Calculated properties

The reaction Ga(CH3)3(g) → Ga(CH3)2* + CH3* (dissociative adsorption; Ga(CH3)2 goes to the N rest atom and CH3 to the In adatom) at an adatom and the nearest rest atom (bare In and bare N) on InN(000-1)-(2×2)-In_ad, clean surface (lateral cell area of 1.30 nm²) was studied in r²SCAN+rVV10, where its Bader charge of the reacting N atom at the transition state equals -1.55 e, its Bader charge of the reacting In atom at the transition state equals 1.37 e, its Bader charge of the reacting Ga atom at the transition state equals 1.43 e and its Bader charge of the reacting C atom at the transition state equals -0.51 e.